Calculated properties

* Ca2ScTaO6 (010) surface (P21/m), outermost layer 2 O, subsurface ScTa, from the bulk band edges: HSE06 electron affinity 2.02 eV
* Tm2(C2O4)3·6H2O (112) surface (P-1), outermost layer 2 O, subsurface H, from the bulk band edges: HSE06 (remark: 4f levels left out) electron affinity 2.69 eV
* C3H8Cl5N2NaO2Os (100) surface (P-1), outermost layer Cl (out of H2ClO), subsurface H2O (out of H2ClO) and Cl, from the bulk band edges: r2SCAN+rVV10 electron affinity 5.41 eV
* Rb2Mn(SO4)2·6H2O (P21/c), (001) surface, ending in H (out of OH2) over half a plane of H, OH (out of OH2) and 2 O, from the bulk band edges: HSE06 electron affinity 0.92 eV
* cubic double perovskite Ba2YBiO6 (110) surface, outermost layer half a layer of O, subsurface half a layer of O and Ba2YBiO2, from the bulk band edges: HSE06 electron affinity 3.17 eV
* cubic double perovskite Ba2MgWO6 (110) surface, outermost layer 2 O, subsurface Ba2MgWO2, from the bulk band edges: r2SCAN electron affinity 2.89 eV
* AgCd2InS4 (I-42m), (110) surface, ending in AgInS2 over Cd2S2, from the bulk band edges: HSE06 electron affinity 4.65 eV
* MgHgS2 (10-10) surface (P3m1), outermost layer MgS, subsurface HgS, from the bulk band edges: HSE06 electron affinity 4.54 eV
* Mn(SeO3)2 (001) surface (P21/c), outermost layer O, subsurface Se, from the bulk band edges: HSE06 electron affinity 6.01 eV
* RbNaS (P4/nmm), (100) surface, ending in half a plane of RbNaS over RbNaS, from the bulk band edges: HSE06 electron affinity 0.83 eV
* Y3Au3Sb4 (100) surface (I-43d), outermost layer 2 Sb, subsurface Y2Au2, from the bulk band edges: HSE06 electron affinity 3.84 eV
* AlCrSe3 (Cmc21), (010) surface, ending in Se over Se and Al, from the bulk band edges: HSE06 electron affinity 4.96 eV
* BaMg(CO3)2 (01-12) surface (R-3m), outermost layer O, subsurface C, 2 O and BaMg, from the bulk band edges: HSE06 electron affinity 2.53 eV
* SrTiO3 (100) surface (P4mm), outermost layer TiO2, subsurface SrO, from the bulk band edges: HSE06 electron affinity 3.69 eV; vs experiment: SrTiO3 (perovskite, Pm-3m): electron affinity = 4.1 eV
* monoclinic NiP2 (001) surface, outermost layer P, subsurface Ni, from the bulk band edges: HSE06 electron affinity 4.68 eV
* K2MoOCl5 (011) surface (Pnma), outermost layer KCl, subsurface Cl and OCl, from the bulk band edges: r2SCAN+rVV10 electron affinity 4.21 eV
* brownmillerite Sr2In2O5 (010) surface (Ima2), outermost layer half a layer of O, subsurface O, from the bulk band edges: r2SCAN electron affinity 4.37 eV
* NbFeSb (111) surface (F-43m), outermost layer Nb, subsurface Fe, from the bulk band edges: r2SCAN electron affinity 2.80 eV
* orthorhombic HoFeO3 (121) surface, outermost layer O, subsurface 2 O, O and O, from the bulk band edges: HSE06 (remark: 4f levels left out) electron affinity 3.58 eV
* ilmenite NiTiO3 (01-12) surface (R-3), outermost layer O, subsurface O and NiTi, from the bulk band edges: HSE06 electron affinity 2.97 eV
* Hg2Cd2ZnSe5 (001) surface (I-4m2), outermost layer half a layer of Hg, subsurface Se and Hg, from the bulk band edges: HSE06 electron affinity 4.83 eV
* Ca3Ga2Si3O12 (Ia-3d), (110) surface, ending in half a plane of O over Ga2O2, from the bulk band edges: HSE06 electron affinity 2.41 eV
* Ca5SnTe6 (C2/m), (10-1) surface, ending in Ca5SnTe6 over Ca5SnTe6, from the bulk band edges: r2SCAN+rVV10 electron affinity 2.74 eV
* Y7ScO12 (C2/c), (001) surface, ending in Y over Y2O6, from the bulk band edges: HSE06 electron affinity 0.09 eV
* PbSe (10-10) surface (P63mc), outermost layer Se, subsurface 2 Pb, from the bulk band edges: HSE06 electron affinity 4.28 eV; vs experiment: PbSe (Fm-3m): electron affinity = 4.2 eV
* Sr4HfO6 (02-21) surface (R-3c), outermost layer O (out of Sr2O2), subsurface O and Sr, from the bulk band edges: r2SCAN electron affinity 0.08 eV
* AgInW2O8 (P2/c), (100) surface, ending in half a plane of Ag over O, from the bulk band edges: r2SCAN electron affinity 2.36 eV
* LaFe3(BO3)4 (R32), (11-23) surface, ending in 3 O over B, from the bulk band edges: r2SCAN+U electron affinity 4.10 eV
* PbSe2 (10-1) surface (C2/m), outermost layer Se, subsurface Se and Pb, from the bulk band edges: HSE06 electron affinity 4.53 eV
* delta-Mn2GeO4 (111) surface, outermost layer 2 O, subsurface MnO, from the bulk band edges: HSE06 electron affinity 2.73 eV
* chalcopyrite CuAlSe2 (I-42d), (101) surface, ending in Se over Al, Se and Al, from the bulk band edges: HSE06 electron affinity 3.73 eV
* kotoite-type Cd3(BO3)2 (001) surface, outermost layer Cd, subsurface 2 O, from the bulk band edges: HSE06 electron affinity 2.70 eV